formula & system & theory & remark & (+2/0) charge transition level above the a-La2O3 VBM [eV] \\
\hline
oxygen interstitial close to the amorphous La2O3/amorphous SiO2 interface & on the a-La2O3 side, 1.8 Å from interface 1, bonds to La: 4 at charge +2, 4 at charge -2 & HISS & one site in one model; the defect moves or rebonds away from this site; not converged with the cell's size; its depth differs with its charge; the same calculation in HSE06 missed its lab check & 1.77 \\